Computed values

Compound  Theory  Interfacial work of separation [J m⁻²]  Closest atomic contact across the interface [Å]  Interfacial contact potential [eV]
orthorhombic Ag₃Sn(100) on top of MAX-phase V₂GaC(0001)  r2SCAN+rVV10  3.60  2.84  -0.324